According to ωB97M-V/SMD//B3LYP-D4, the aqueous reaction CH3C(O)OOH + GeF(SiH3)3 → CH3COOH + GeF(SiH3)2(OSiH3) (undissociated molecules at 1 mol/L in pure water, no explicit solvent) (remark: checked against only a few measurements) has a Gibbs free energy of reaction at 25 °C of -442.5 kJ mol⁻¹ and an electronic reaction energy ΔE of -448.8 kJ mol⁻¹.

According to LC-ωPBE-D3(BJ)/SMD//B3LYP-D4, the reaction of [In(OH)$_{3}$(NH$_{2}$)]⁻ with HF in water to give [InF(OH)$_{3}$]⁻ and NH$_{3}$ (undissociated solutes at 1 mol L⁻¹ in pure water, no explicit solvent molecules) (remark: checked against only a few measurements; the continuum hydrates HF too weakly; continuum solvation is poor at so high a charge) has a Gibbs free energy of reaction at 25 °C of -100.5 kJ mol⁻¹.

At the r2SCAN-D4/SMD//B3LYP-D4 level, the aqueous reaction HCl + Si(OH)3(SiH3) → SiCl(OH)3 + SiH4 (undissociated molecules at 1 mol/L in pure water, no explicit solvent) (remark: checked against only a few measurements) shows a Gibbs free energy of reaction at 25 °C of -115.1 kJ mol⁻¹.

According to LC-ωPBE-D3(BJ)/SMD//B3LYP-D4, the process H$_{2}$O + Si(OH)$_{3}$(GeH$_{3}$) → Si(OH)$_{4}$ + GeH$_{4}$ in the aqueous phase (undissociated solutes at 1 mol L⁻¹ in pure water, no explicit solvent molecules) (remark: checked against only a few measurements) has a Gibbs free energy of reaction at 25 °C of -103.1 kJ mol⁻¹.

According to PBE0-D3(BJ)/SMD//B3LYP-D4, the process Si(OH)$_{2}$(CH$_{3}$)(OSiH$_{3}$) + H$_{2}$O → Si(OH)$_{3}$(CH$_{3}$) + SiH$_{3}$(OH) in the aqueous phase (undissociated solutes at 1 mol L⁻¹ in pure water, no explicit solvent molecules) (remark: checked against only a few measurements) has a Gibbs free energy of reaction at 25 °C of 5.0 kJ mol⁻¹.

At the ωB97M-V/C-PCM//B3LYP-D4 level, the aqueous reaction H2O2 + Si(SiH3)(OSiH3)3 → H2O + Si(OSiH3)4 (undissociated molecules at 1 mol/L in pure water, no explicit solvent) (remark: checked against only a few measurements) shows a Gibbs free energy of reaction at 25 °C of -548.3 kJ mol⁻¹.

At the LC-ωPBE-D3(BJ)/SMD//B3LYP-D4 level, the solution-phase reaction H$_{2}$O + In(OH)$_{2}$(NHIn(OH)$_{2}$(H$_{2}$O))(H$_{2}$O) → In(OH)$_{2}$(NH$_{2}$)(H$_{2}$O) + In(OH)$_{3}$(H$_{2}$O) (H2O solvent) (undissociated solutes at 1 mol L⁻¹ in pure water, no explicit solvent molecules) (remark: checked against only a few measurements) shows a Gibbs free energy of reaction at 25 °C of -5.6 kJ mol⁻¹.

According to PBE0-D3(BJ)/SMD//B3LYP-D4, the process HF + Si(NH$_{2}$)$_{3}$(CH$_{2}$SiH$_{3}$) → SiH$_{3}$(CH$_{3}$) + SiF(NH$_{2}$)$_{3}$ in the aqueous phase (undissociated solutes at 1 mol L⁻¹ in pure water, no explicit solvent molecules) (remark: checked against only a few measurements; the continuum hydrates HF too weakly) has a Gibbs free energy of reaction at 25 °C of -139.4 kJ mol⁻¹.

According to r2SCAN-D4/SMD//B3LYP-D4, the process H$_{2}$O + SiH$_{3}$Cl → HCl + SiH$_{3}$(OH) in the aqueous phase (undissociated solutes at 1 mol L⁻¹ in pure water, no explicit solvent molecules) (remark: checked against only a few measurements) has a Gibbs free energy of reaction at 25 °C of 5.7 kJ mol⁻¹.

According to r2SCAN-D4/SMD//B3LYP-D4, the aqueous reaction H2O + H4O6Si2 (SMILES O[Si]1(O)O[Si](O)(O)O1) → Si(OH)3(OSi(OH)3) (undissociated solutes at 1 mol L⁻¹ in pure water, no explicit solvent molecules) (remark: checked against only a few measurements) has a Gibbs free energy of reaction at 25 °C of -78.4 kJ mol⁻¹.

According to ωB97M-V/C-PCM//B3LYP-D4, the Sn(OH)$_{3}$(OSn(OH)$_{3}$) → Sn(OH)$_{3}$(OC(O)(CH$_{3}$)) step in water (CH$_{3}$COOH consumed, Sn(OH)$_{4}$ produced) (undissociated solutes at 1 mol L⁻¹ in pure water, no explicit solvent molecules) (remark: checked against only a few measurements) has a Gibbs free energy of reaction at 25 °C of 21.0 kJ mol⁻¹.

According to r2SCAN-D4/SMD//B3LYP-D4, the process H$_{2}$O$_{2}$ + SiF$_{2}$(OH)(SiH$_{3}$) → H$_{2}$O + SiF$_{2}$(OH)(OSiH$_{3}$) in the aqueous phase (undissociated solutes at 1 mol L⁻¹ in pure water, no explicit solvent molecules) (remark: checked against only a few measurements) has a Gibbs free energy of reaction at 25 °C of -530.3 kJ mol⁻¹.